Calculated properties

Task: estimate the r²SCAN result for S-for-Al substitution at the (112)[1-10] symmetric tilt grain boundary in the θ phase CuAl2 (one solute atom per 0.83 nm²) (remark: not checked against measurements).
Answer: E_seg,min (from a substitutional site in bulk CuAl2, negative if bound) -0.43 eV